First-principles data

Calculations on the gas-phase ion-pair formation e⁻ + Se(SiH3)Cl → Se(SiH3)⁺ + Cl⁻ + e⁻ with CCSD(T)//ωB97X-D3(BJ) (remark: not checked against measurements) yield a 0 K thermochemical limit for the reaction of 8.07 eV.